Calculated properties

## uncoated RuAl(110) substrate, ordered monolayer of C6H6O (R-OH → RO* + ½ H2, R = phenyl), 3.19 molecules per nm², 2 per cell
BEEF-vdW on rev-vdW-DF2 geometries results
remark: this kind of calculation missed its lab check; r2SCAN+rVV10's magnetism here may be an artefact; such changes were mostly too negative; a ring has leant over, and binds through its carbons
work function change upon coating: -1.14 eV

## amorphous oxide with a metal composition of In:Ga:Zn = 1:1:4, O atom (neighbours Zn at 2.00 Å (which has 4 O), Zn at 2.09 Å (4 O), In at 2.11 Å (5 O), In at 2.20 Å (6 O)), defect-free, quenched sample 6, 1 eV broadening, energy scale calibrated to ZnO's measured peak
LAK with a full core hole on r2SCAN geometries results
remark: not checked against measurements; a learned potential made the glass
maximum cross-section σ_max of the 1st of 3 O K-edge absorption peaks: 0.98 Mb
O K-edge XAS peak cross-section (peak 2 of 3): 0.84 Mb
O K-edge XANES peak cross-section (peak 3 of 3): 0.63 Mb

## clean (11̄02)-oriented α-Al₂O₃ surface, surface Al atom (bonded to 5 O, and to N of the adsorbate; 0.2 Å below the adsorbate-free surface's top heavy atom) beside intact adsorbed pyridine, coverage 0.82 per nm²
PBEsol ΔSCF on r2SCAN+rVV10 geometries results
remark: its calibration, in a metal, may not carry over
EB(Al 2p3/2) (adsorbate-free surface E_vac = 0, calibrated to one experimental line): 78.86 eV

## single Ag adatom on a pseudomorphic Ag bilayer on the Mo(110) surface
transition-state theory on RPBE with r2SCAN+rVV10's prefactor results
remark: not checked against measurements; the search for paths was incomplete; a lower route may have been missed; the added element's arrangement is assumed; the prefactor is assumed, and may be tenfold off
exchange rate per path with a surface atom at 25 °C: 12000 s⁻¹
exchange rate per path with a surface atom at 100 °C: 530000 s⁻¹
exchange rate per path with a surface atom at 250 °C: 4.1e+07 s⁻¹
exchange rate per path with a surface atom at 400 °C: 4.5e+08 s⁻¹

## InP, pair made of N replacing P and O replacing P, charge +1, Cs symmetry, local vibrational mode: the highest of 6, mainly a stretch of In-N
DFT (r2SCAN) results
remark: the structure may be metastable in r2SCAN
KE(defect N)/KE(mode): 0.94
fractional contribution to the kinetic energy of the mode from one indium atom located 2.17 Å from the defect nitrogen: 0.04
angle of the mode eigenvector to a ⟨111⟩ axis at the defect's nitrogen atom: 22 °

## decomposition of surface-bound Rh(CF₃C(O)CC(CF₃)O) to adsorbed Rh and adsorbed CF₃C(O)CC(CF₃)O on rhodium (100)
rev-vdW-DF2 results
remark: this method missed its lab check; a bond is so stretched that an adsorbate may be little more than its pieces; a ligand is bound by another atom than usual
intrinsic activation energy of the surface step, from the adsorbed reactant: 0.71 eV

## orthorhombic MgZnO₂ (Pmc2₁) doped with Hf at 3.12% of the Zn sites, i.e. 6.6×10²⁰ Hf per cm³, ordered alloy, periodic array of neutral dopants, at the undoped r2SCAN lattice, no spin-orbit coupling
TASK on r2SCAN geometries results
remark: not checked against measurements
dopant-induced energy shift of the lowest-lying state split from the valence-band edge: -0.032 eV
SW of the lowest VBM sublevel: 26 %
shift caused by doping in the second lowest of the levels split from the top of the valence band: 0.037 eV
spectral weight of the second-lowest sublevel of the split valence band edge: 50 %

## hexagonal TaN (P6̄2m, No. 189), Ag replacing N
RPBE on r2SCAN geometries results
remark: not checked against measurements; may not be converged with the cell's size
defect formation energy of dissolved Ag, chemical potentials set by bulk Ag and N₂: 9.48 eV

## first intermediate in the aqueous cleavage of the Zr-O bond of ZrF3-OSi(OH)3 (a cluster model of a silicate of Zr) by H3PO4, 3 further explicit waters, etchant at 1 mol/L, a path on which the metal first binds the new group; at this point: with the bond whole and a new group other than water on the metal
ωB97M-V/SMD//B3LYP-D4 results
Zr-O Wiberg bond order (bond to the leaving group): 0.68
IAO charge on the central Zr atom: 1.85 e
intrinsic atomic orbital (IAO) charge of the departing oxygen: -0.98 e

## amorphous indium-zinc oxide (2:1 In:Zn), In atom (neighbours O at 2.03, 2.09, 2.13, 2.29 and 2.35 Å; nearest metal In at 3.13 Å; 2.31 Å from the defect) at an O vacancy (charge +2; the missing O was bonded to 3 In; nearest metals In at 2.0 Å, In at 2.3 Å, Zn at 3.3 Å, In at 3.3 Å and In at 3.6 Å)
HSE06 ΔSCF on r2SCAN geometries results
remark: not checked against measurements; a learned potential made the glass; the structure isn't a minimum in HSE06; includes a lasting rearrangement of the glass; without the cell's charged background, about 0.2 eV higher per unit of positive charge
ΔBE(In 3d) relative to the In mean in the defect-free film: 0.21 eV

## diamond (C), substitutional Li, charge -1, spin 1, about Cs symmetry, nucleus: Li with 6 C at 1.68 to 2.45 Å, part of the defect, 1.81 Å from the atom with the most spin
hybrid DFT (HSE06) results
p contribution to the site's PAW-sphere spin magnetisation: 0.057 electrons
d-projected spin magnetization within the atom's PAW sphere: 0.002 electrons

## gaseous Pt(MeCp)Me2(NH2), name: amidodimethyl(methylcyclopentadienyl)platinum
binary-encounter-Bethe (BEB) theory on Hartree-Fock orbitals with an ωB97M-V threshold results
remark: not checked against measurements
total electron ionization cross section at 50 eV: 26.1 Å²
total electron ionization cross section at 70 eV: 27.7 Å²
total electron ionization cross section at 100 eV: 27.1 Å²
total electron ionization cross section at 200 eV: 21.7 Å²
total electron ionization cross section at 500 eV: 12.8 Å²
total electron ionization cross section at 1000 eV: 7.78 Å²

## CH₂-bridged OSG (SiCOH) with CH₂ at 25% of the bridging sites (modeled as Si₃₂C₁₆O₄₈H₃₂), reaction Si-C + H2S → Si-SH + H-C of one molecule with one Si-C bond, at one 1.85 Å bond picked for a low transition state, with the attacked Si bonded to 2 O and 2 C, and the leaving C to 2 H and 2 Si at angles of 106°, 111° and 114° to the bond
r2SCAN+rVV10 results
remark: not checked against measurements; the glass is a bond-switching model
encounter complex energy relative to the infinitely separated molecule and glass: -0.60 eV

## amorphous Al2O3 on amorphous InGaZnO4, O atom (bonded to 3 Ga at 1.87 to 1.95 Å; 3.5 Å from the defect's centre; 3.9 Å into the amorphous InGaZnO4 from the interface) at N on O's site with added H (charge 0; 0.7 Å into the amorphous InGaZnO4 from the interface) in a stack
PBEsol ΔSCF on HSE06 geometries results
remark: atoms' shifts narrowly missed their lab check; one small model of the interface; includes a wider rearrangement of the stack
O 1s core-level shift relative to the same atom in the defect-free structure: -0.01 eV
O 1s chemical shift due to initial-state effects, relative to the same atom in the defect-free system: 0.00 eV
contribution of final-state screening to the oxygen 1s XPS shift compared with the same atom without the defect: -0.01 eV

## sublimation Fe2(StBu)2(NO)4(s) → Fe2(StBu)2(NO)4(g), molecular crystal, space group C2/m, 1 formula unit per primitive cell
rev-vdW-DF2 results
remark: this method missed its lab check on differences between like compounds; this functional's sublimation energies depend on the pseudopotentials
ΔE_sub (static, no vibrations): 118.5 kJ mol⁻¹
enthalpy change on sublimation at 298 K: 112.9 kJ mol⁻¹
static sublimation energy without molecular relaxation: 119.3 kJ mol⁻¹
energy change on relaxing an isolated molecule from its crystal geometry: -0.8 kJ mol⁻¹

## low-cristobalite SiO₂(101) carrying 4.9 single (Q³) SiOH groups per 100 Å², reaction O-SiH3* + HCOOH → O-SiH2(O2CH)* + H2 (co-reactant's ligand exchange; following O-H* + SiH3(NiPr2) → O-SiH3* + HNiPr2; the grafted Si is bonded to one O of the surface), 1.63 nm² cell
HSE06-D3(BJ)//r2SCAN+rVV10 with a ωB97M-V cluster correction results
remark: r2SCAN+rVV10 missed its lab check on barriers
E(TS) − E(adsorbed reactants): 1.47 eV
E(TS) − E(separated reactants): 0.72 eV
reverse activation energy relative to the adsorbed products: 1.63 eV

## the reaction Ni(Me-amd)* + H* → Ni* + HMe-amd* on Al-terminated Ni2Al3(10-11), HMe-amd: N,N'-dimethylacetamidine, Me-amd: N,N'-dimethylacetamidinate
harmonic transition-state theory on optB88-vdW//rev-vdW-DF2 results
remark: the same calculation in rev-vdW-DF2 missed its lab check on barriers
log10 of the forward rate constant in site⁻¹ s⁻¹ at 200 °C and unit coverages: -5.7
log10 of the forward rate constant in site⁻¹ s⁻¹ at 300 °C and unit coverages: -2.6
log10 of the forward rate constant in site⁻¹ s⁻¹ at 400 °C and unit coverages: -0.5
log10 kb (s⁻¹ per site, unit coverages) at 300 °C: 3.0

## subsurface H interstitial in NiSi(010) (Ni/Si termination), axes b < a < c, the most weakly bound atom of an adsorbed layer of 10.4 H atoms/nm² (6 per cell), with the others left on the surface, most stable site up to 2.15 Å deep
RPBE on rescaled rev-vdW-DF2 geometries results
remark: the same calculation in rev-vdW-DF2 missed its lab check on pure metals
relative energy (on-surface hydrogen taken as zero): 0.85 eV

## SiO2 on Si3N4, O atom (bonded to 1 Si at 1.66 Å and 1 As at 1.80 Å with an angle of 115°; bonded to the added As; 1.0 Å into the amorphous Si3N4 from the interface) at a Si dangling bond (backed by two N and one O) with As in place of the Si (charge 0; 0.4 Å into the amorphous Si3N4 from the interface) in a stack
r2SCAN ΔSCF on HSE06 geometries results
remark: atoms' shifts narrowly missed their lab check; one small model of the interface; includes this model's interface dipole
core-level shift (CLS) of O 1s from its mean binding energy inside the pristine (defect-free) amorphous SiO₂: -1.19 eV

## boron ingress at the (110) face of copper, 1.8 B atoms/nm², from its most stable site up to 2.15 Å deep to that 2.15 to 4.3 Å deep
RPBE + harmonic transition-state theory on rescaled rev-vdW-DF2 geometries and vibrations results
remark: not checked against measurements; a host atom moved far off its site
decadic logarithm of the 200 °C rate coefficient in s⁻¹: 3.7
decadic logarithm of the 300 °C rate coefficient in s⁻¹: 5.3
decadic logarithm of the 400 °C rate coefficient in s⁻¹: 6.4

## amorphous Ta₂O₅ with 4.7 OH groups/nm², Al atom (in CH3AlCl; bonded to C and Cl, and to 3 O of the surface) of the adsorbed product of the step O-H* + AlMe2Cl → O-AlMeCl* + CH4, coverage 0.79 per nm²
r2SCAN ΔSCF on r2SCAN+rVV10 geometries results
remark: not checked against measurements; one small patch, and a learned potential made the glass; the surface is metastable, as it has a lower form; the product may have lower forms
Al 2p3/2 CLS (reference: Al bonded to 2 C and Cl in AlMe2Cl gas): -1.96 eV
initial-state contribution to the Al 2p3/2 core-level shift relative to Al bonded to 2 C and Cl in gaseous AlMe2Cl: -0.70 eV
final-state effect on the aluminum 2p3/2 binding-energy shift relative to aluminum bonded to 2 C and Cl in gas-phase dimethylaluminium chloride: -1.26 eV

## zero-bias junction of w-Ga₀.₆₇Sc₀.₃₃N(0001) with N-terminated VN(111) on both sides, 8 cation planes thick, ordered alloy with zigzag chains of the rarer cation, rock-salt VN strained to fit the film, abrupt single-domain model
PBEsol on r2SCAN+rVV10 geometries results
remark: the same calculation in HSE06 missed its lab check; an electrode reconstructed
electron barrier height for polarization directed away from the interface: 2.27 eV
Φn (P pointing toward the interface): 1.94 eV
hole Schottky barrier height with polarization pointing away from the interface: 0.74 eV
hole injection barrier at the electrode to which the polarization points: 1.07 eV

## Cl/Si(100)-(2×1) with Cl-Si-Si-Cl dimers, etch step (*Si)2(*SiCl)CCl → the surface without it + CCl2(g) (CCl2 leaving, with its neighbour's Cl; C in place of the reacting Si atom), 1.18 nm² cell
RPBE//r2SCAN+rVV10 results
remark: r2SCAN+rVV10 missed its lab check on desorption; for the first to leave a perfect terrace; other bonds change too
ΔE for the reaction giving separated products: 5.84 eV

## cubic Al (Fm3̄m, No. 225), migration of the S interstitial
r2SCAN+rVV10 on rescaled r2SCAN geometries results
remark: not checked against measurements; the barrier differs much at the rougher settings that chose the path
migration energy for three-dimensional diffusion excluding zero-point energy: 0.43 eV
ZPE-corrected 3D migration barrier (ZPE from r2SCAN): 0.40 eV

## gaseous guan, name: the neutral radical of the N,N'-diisopropyl-2-dimethylamidoguanidinato ligand
G0W0@ωB97X-D3(BJ)//ωB97X-D3(BJ) results
remark: not checked against measurements
binding energy of the occupied level numbered 13 from the HOMO, degenerate sets counted once: 13.9 eV
binding energy of the occupied level numbered 14 from the HOMO, degenerate sets counted once: 13.9 eV
binding energy of the occupied level numbered 15 from the HOMO, degenerate sets counted once: 14.4 eV
binding energy of the occupied level numbered 16 from the HOMO, degenerate sets counted once: 14.7 eV
binding energy of the occupied level numbered 17 from the HOMO, degenerate sets counted once: 15.1 eV
binding energy of the occupied level numbered 18 from the HOMO, degenerate sets counted once: 15.4 eV

## N_O defect near the interface between amorphous Al₂O₃ and the amorphous InGa₃Zn₂O₈ beneath it, 1.8 Å into the amorphous Al2O3 from interface 1, at a site bonded to 2 Al + 1 Ga
DFT (r2SCAN) results
remark: one site in one model; shallow levels aren't counted; includes a wider rearrangement of the stack; a more oxidized form may be more stable
q(EF = E_VBM), a-InGa₃Zn₂O₈: 3 e
stable defect charge for the Fermi level at the bottom of the conduction band of amorphous InGa₃Zn₂O₈: -1 e

## layered hexagonal (held flat) Zn0.67Mg0.33O with Y on 12.5% of the cation sites and compensating vacancies on 6.25% of the cation sites, stress-free, one quasi-random Zn23Mg16Y6O48 cell
r2SCAN+rVV10 results
effective coordination number around Zn: 4.4
mean Zn bond length: 2.035 Å
effective coordination number around Mg: 4.6
mean Mg bond length: 2.032 Å
effective coordination number around Y: 4.8
mean Y bond length: 2.179 Å

## wurtzite Al₀.₇₅Sc₀.₂₅N with zirconium substituted on 6.25% of cation sites and a compensating cation-vacancy concentration of 2.08% of cation sites, (0001) film at -2% biaxial strain, one quasi-random Al32Sc12Zr3N48 cell, lowest unconstrained path found for polarization reversal in 48 formula units
DFT (PBEsol) results
remark: not checked against measurements
energy barrier to polarisation reversal, ΔEb: 67.0 meV per formula unit

## amorphous Ga₂O₃, O atom (bonded to 3 Ga; 3.66 Å from the defect) at interstitial H (charge -1; as a hydroxyl; nearest metals Ga at 2.5 Å, Ga at 2.5 Å, Ga at 2.7 Å, Ga at 3.2 Å and Ga at 3.2 Å)
HSE06 on r2SCAN geometries results
remark: such values missed their lab check; a learned potential made the glass; metals trap two of the electrons
electric quadrupole coupling constant C_Q of the O-17 nucleus: 4.03 MHz

## wurtzite Zn₀.₆₇Mg₀.₃₃O with gallium substituted on 8.33% of cation sites and a compensating cation-vacancy concentration of 4.17% of cation sites, stress-free, one quasi-random Zn26Mg16Ga4O48 cell, uniform polarization reversal through the layered hexagonal structure
DFT (PBEsol) results
remark: the same calculation in r2SCAN+rVV10 missed its lab check; real films switch at far lower fields
intrinsic coercive field from the maximum slope of the switching path, forward: 6.6 MV/cm
intrinsic coercive field from max. dE/dP along the path, backward switching: 5.5 MV/cm

## zinc-blende GaAs (F-43m), Si on As's site next to a vacancy of As, charge +1, spin 1/2, about Cs symmetry, nucleus: As with 4 Ga at 2.45 to 2.48 Å, 2.45 Å from the atom with the most spin
PBEsol on HSE06 geometries results
remark: this charge is never the stable one
quadrupole coupling constant e²qQ/h of ⁷⁵As: 26.8 MHz
spin density integrated over the atom's Voronoi cell: 0.035 electrons

## cubic AlGa₃P₄ (P4̄3m, No. 215), Li replacing Ga, an ordered alloy
DD-RSH-CAM results
nearest-neighbor Li-P distance (charge state 0): 2.33 Å
Li dopant offset from the lattice site at q = 0: 0.05 Å
nearest-neighbor Li-P distance (charge state -1): 2.34 Å
Li dopant offset from the lattice site at q = -1: 0.02 Å
nearest-neighbor Li-P distance (charge state -2): 2.36 Å
Li dopant offset from the lattice site at q = -2: 0.01 Å